| crystal | symmetry | case | method | remark | result |
|---|---|---|---|---|---|
| InGaTeS | Pm | - | r2SCAN+D3(BJ) | - | atomic volume 28.4 Å³/atom |
| zirconium rhodium antimonide ZrRh8Sb2 | Immm | - | r²SCAN | - | lattice parameter a 4.028 Å; lattice constant b 7.167 Å; unit-cell parameter c 12.23 Å; crystal density 10.89 g/cm3; average nearest-neighbour interatomic distance 2.668 Å; separation of the closest pair of atoms 2.647 Å |
| Mg2YSi2 | P2/m | - | GGA-PBEsol | - | average DOS within approximately ±0.4 eV of the Fermi level 0.343 states/eV per atom |
| intermetallic SrMg5In2 | Immm | - | GGA-PBEsol | doubtful: it relaxed to a cell whose proportions differ from the given one's by over 8% | ΔHf -0.18 eV per atom |
| ZrTi5C6 | P4/mmm | neutral Zr vacancy, 48-atom cell | r²SCAN | - | average DOS within approximately ±0.4 eV of the Fermi level 0.194 states/eV per atom |
| InSbS | C2/m | sheet, 1 layer | mTASK | - | hole effective mass (harmonic mean over directions) 1.316 mₑ |
| RhPd5 | P4/mmm | (110) surface, 7.7 Å film | SevenNet-0 (machine-learned potential) | - | surface energy 1.26 J/m² |
| intermetallic Co7PdMn4Ga4 | Immm | dopants close together | PET-OMat-S (machine-learned potential) | - | energy change ΔE on forming the pair from isolated defects -0.152 eV |
| Pb3Se2Te | P-3m1 | neutral vacant lead site (VPb) (next to 6 Se), 24-atom cell, chemical potentials of the pure elements | SevenNet-0 (machine-learned potential) | - | formation energy E_f 1.39 eV |
| InGa2N2As | P3m1 | - | GGA-PBEsol | without LO-TO splitting | highest Γ-point phonon frequency 622 cm^-1 |
| Sr2NH | R-3m | - | GGA-PBEsol | - | atomic volume 19.2 Å³/atom |
| KYO2 | P63/mmc | (11-20) surface, 6.9 Å film | LDA | - | ionization energy 3.48 eV |
| YTlGeBr6 | P312 | neutral thallium self-interstitial (Tl_i), 27-atom cell, chemical potentials of the pure elements | optB86b-vdW | doubtful: it includes the strain energy of another functional's geometry | formation energy E_f 1.33 eV |
| Ba4Ga | I4/m | neutral H interstitial, 25-atom cell, Ga-rich | MS-PBEl | doubtful: it includes the strain energy of another functional's geometry | formation energy E_f -0.63 eV |
| ordered Mg0.6Zn0.4 | Immm | (100) surface, slab thickness = 8.8 Å | r²SCAN | - | average nearest-neighbour interatomic distance 2.677 Å; film thickness measured between the outermost atomic centers 6.904 Å; separation of the closest pair of atoms 2.505 Å |
| TiSi (titanium monosilicide) | Cmcm | - | HSE | - | average DOS within approximately ±0.2 eV of the Fermi level 0.263 states/eV per atom; average Fermi velocity 4.144 10⁵ m/s |